crystal & symmetry & system & expt. & functional & result \\
\hline
Sn2Si2CGe3 & Amm2, orthorhombic & - & - & r²SCAN & a 3.855 angstrom; unit-cell edge length b 7.931 angstrom; length of lattice vector c 11.27 angstrom; theoretical density 5.047 g/cm^3; nearest-neighbor distance averaged over all atoms 2.282 angstrom; shortest center-to-vertex distance in the Ge coordination polyhedron 2.343 angstrom \\
Sr2PtAl & R3m, rhombohedral & - & - & r²SCAN & a 4.335 angstrom; length of lattice vector c 25.12 angstrom; theoretical density 4.841 g/cm^3; nearest-neighbor distance averaged over all atoms 2.909 angstrom; shortest center-to-vertex distance in the Al coordination polyhedron 2.503 angstrom; longest Al–neighbour distance in the first coordination sphere 2.503 angstrom \\
BeCu2SnTe4 & I-42m, tetragonal & - & - & r²SCAN & a 5.985 angstrom; length of lattice vector c 12.07 angstrom; theoretical density 5.878 g/cm^3; nearest-neighbor distance averaged over all atoms 2.542 angstrom; average distance between Cu and its 4 nearest neighbours 2.565 angstrom \\
hexagonal titanium diboride & - & - & a = 3.025, c = 3.233 Å (AlB2 type), density = 4.52 g/cm³ (hexagonal, theoretical density) & r²SCAN & a 3.024 angstrom; length of lattice vector c 3.223 angstrom; theoretical density 4.519 g/cm^3; nearest-neighbor distance averaged over all atoms 1.956 angstrom; average distance between Ti and its 12 nearest neighbours 2.376 angstrom \\
CaRh2TlSn & I4mm & at 5 GPa & - & r²SCAN & a 4.302 angstrom; length of lattice vector c 11.33 angstrom; theoretical density 9.010 g/cm^3; nearest-neighbor distance averaged over all atoms 2.715 angstrom; mean distance d_avg of the 4 nearest atoms from the Sn site 2.529 angstrom \\
Cd5S2Se3 & R3m & -0.5% biaxial strain in the (0001) plane & - & HSE06 & a 4.248 angstrom; length of lattice vector c 52.59 angstrom; theoretical density 5.233 g/cm^3; nearest-neighbor distance averaged over all atoms 2.594 angstrom; shortest center-to-vertex distance in the Cd coordination polyhedron 2.546 angstrom; longest Cd–neighbour distance in the first coordination sphere 2.659 angstrom \\
Zn2Y2Cu2As3P & Cm & +1% biaxial strain in the (001) plane & - & r²SCAN & a 15.21 angstrom; unit-cell edge length b 4.102 angstrom; length of lattice vector c 7.012 angstrom; theoretical density 5.978 g/cm^3; nearest-neighbor distance averaged over all atoms 2.533 angstrom; shortest center-to-vertex distance in the Y coordination polyhedron 2.843 angstrom \\
TiNiCoAl & F-43m, cubic & P = 8 GPa & - & r²SCAN & a 5.738 angstrom; theoretical density 6.769 g/cm^3; nearest-neighbor distance averaged over all atoms 2.484 angstrom; mean distance d_avg of the 8 nearest atoms from the Co site 2.484 angstrom \\
HgPbS & P3m1, trigonal & - & - & GGA-PBEsol & a 4.175 angstrom; length of lattice vector c 5.291 angstrom; theoretical density 9.144 g/cm^3; nearest-neighbor distance averaged over all atoms 2.862 angstrom; average distance between Pb and its 6 nearest neighbours 2.999 angstrom \\
BaSrSe2O6 & R-3, rhombohedral & - & - & r²SCAN & a 5.862 angstrom; length of lattice vector c 18.12 angstrom; theoretical density 4.424 g/cm^3; nearest-neighbor distance averaged over all atoms 1.895 angstrom; shortest center-to-vertex distance in the Ba coordination polyhedron 2.799 angstrom; longest Ba–neighbour distance in the first coordination sphere 2.799 angstrom \\
LaRhP & I41md, tetragonal & - & a = 4.185 Å & r²SCAN & a 4.144 angstrom; length of lattice vector c 14.36 angstrom; theoretical density 7.346 g/cm^3; nearest-neighbor distance averaged over all atoms 2.633 angstrom \\
Au3Ag & Pmm2, orthorhombic & P = 1.5 GPa & - & r²SCAN & a 2.905 angstrom; unit-cell edge length b 4.788 angstrom; length of lattice vector c 4.979 angstrom; theoretical density 16.75 g/cm^3; nearest-neighbor distance averaged over all atoms 2.879 angstrom; shortest center-to-vertex distance in the Au coordination polyhedron 2.877 angstrom \\
CuAlSeTe & Cc, monoclinic & - & - & HSE06 & a 8.276 angstrom; unit-cell edge length b 8.276 angstrom; length of lattice vector c 7.038 angstrom; theoretical density 4.999 g/cm^3; nearest-neighbor distance averaged over all atoms 2.473 angstrom; conventional-cell β 125.0 deg \\
GaAl3N4 & I-42m & - & - & GGA-PBEsol & a 4.407 angstrom; length of lattice vector c 8.812 angstrom; theoretical density 4.011 g/cm^3; nearest-neighbor distance averaged over all atoms 1.900 angstrom \\
CoCuAl & I4mm, tetragonal & - & - & r²SCAN & a 2.838 angstrom; length of lattice vector c 8.612 angstrom; theoretical density 7.155 g/cm^3; nearest-neighbor distance averaged over all atoms 2.432 angstrom; shortest center-to-vertex distance in the Cu coordination polyhedron 2.484 angstrom; longest Cu–neighbour distance in the first coordination sphere 2.842 angstrom \\
ScIn2AlN4 & R3m & - & - & GGA-PBEsol & a 3.159 angstrom; length of lattice vector c 30.88 angstrom; theoretical density 6.675 g/cm^3; nearest-neighbor distance averaged over all atoms 2.208 angstrom; shortest center-to-vertex distance in the Sc coordination polyhedron 2.214 angstrom; longest Sc–neighbour distance in the first coordination sphere 2.228 angstrom \\